polar orthorhombic (Pca21) ZrO2 with Be on 3.12% of the cation sites and compensating vacancies on 1.56% of the O sites, (001) film with εxx = εyy = -2% in the film plane, one Zr31BeO63 SQS supercell, all polar units switched together via the tetragonal phase
functional: r2SCAN+rVV10
remark: not checked against measurements
energy offset of the reversed-polarization state from the starting state, without dopant migration: 4.6 meV per formula unit
spontaneous polarization Ps (half the switched charge along c): 54.7 μC/cm2

clean TiN(100) surface, one impact of a neutral 50 eV Ar atom, incident at 55° from the normal, on a line that passes 1.89 Å from N at the top and 1.72 Å from Ti 0.2 Å below the top, slab at 0 K
functional: r2SCAN molecular dynamics
remark: one trajectory, not a mean
final kinetic energy of the remaining atoms after 247 fs: 7.57 eV
rise in the system's potential energy when the run ends at 247 fs: 10.17 eV
cumulative energy removed by heat-bath damping at the end of the run (t = 247 fs): 11.03 eV

N_O near the a-Al2O3/a-InGa3Zn2O8 interface, z = 5.2 Å into a-Al2O3 (z = 0 at interface 1), bonding neighbors: 4 Al
functional: hybrid DFT (HSE06)
remark: one site in one model; not converged with the cell's size; this method missed its lab check; includes rebonding
ΔQ (+1/0): 6.9 amu^½ Å

fcc Rh Σ9 (114)[1-10] symmetrical tilt grain boundary with Ru impurity, solute coverage of one atom per 1.23 nm²
functional: RPBE
remark: the same calculation in r2SCAN missed its lab check
E_seg at the most favorable segregation site, relative to a substitutional site in bulk Rh (negative if bound): -0.04 eV

the reaction Ti(N(CH3)2)3(Cp)* → Ti(N(CH3)2)3* + (Cp)* on Si-terminated C54-TiSi2(111) precovered with 3.3 N(CH3)2 per nm², 1.82 nm² cell
functional: rev-vdW-DF2
remark: this method missed its lab check on clean surfaces' barriers; it binds differently on the clean surface
ETS(covered) − ETS(clean), both relative to the gas phase: 1.78 eV

cyclopentadienyl adsorbed on Ir(100)
functional: RPBE//rev-vdW-DF2
remark: the same calculation in rev-vdW-DF2 missed its lab check
E_form using CH4 gas and H2 gas as references: 4.80 eV

clean GaN(10-10), F atom (bonded to Ga of the surface) of the adsorbed product of the step WF6 → WF5* + F*, coverage 1.01 × 10¹⁴ cm⁻²
functional: PBEsol ΔSCF on r2SCAN+rVV10 geometries
remark: its lab check passed, but had no case like this; the product may have lower forms
binding energy Eb of the fluorine 1s level with respect to the vacuum level of the surface without adsorbates (calibrated to one measured line): 688.85 eV

Si4O5N2 on Si(001), Si dangling bond (backed by three Si, a model of the Pb1 centre) with Al in place of the Si near the interface, 1.1 Å into the Si from interface 2
functional: hybrid DFT (HSE06)
remark: one site in one model; one charge is only metastable; this method missed its lab check
thermodynamic charge-state transition energy (+1/0) from the top of the silicon valence band: -0.14 eV